First-principles data

Formula & System & Theory & Remark & ¹⁷O quadrupole coupling C_Q (eQV_zz/h) [MHz] \\
\hline
amorphous InGaZnO4 & O atom (bonded to 1 In, 2 Ga and 1 Zn; 2.98 Å from the defect) at interstitial H (charge -1; as H on metal; nearest metals Ga at 1.8 Å, In at 2.0 Å, Ga at 2.9 Å, In at 2.9 Å and In at 3.0 Å) & LAK on r²SCAN geometries & such values missed their lab check; a learned potential made the glass; usually not the lowest form at this charge & 3.20 \\